Simulation summary

compound	space group	case	theory	density of states within about 0.4 eV of the Fermi level [states/eV per atom]	energy relative to the unstrained cell [meV/atom]	uniaxial stress, positive in tension [GPa]
NbW3Se6Te2	P-6m2	+0.8% uniaxial strain along [1-100]	r2SCAN+D3(BJ)	0.253	0.053	0.494